DFT results

Crystal & System & Method & d(F_ads–Si_surf), shortest [Å] \\
\hline
atomic F adsorbed on Ru/Si-terminated CsCl-type RuSi(110) precovered with 4.1 F per nm² & 0.97 nm² cell & rev-vdW-DF2 & 1.63 \\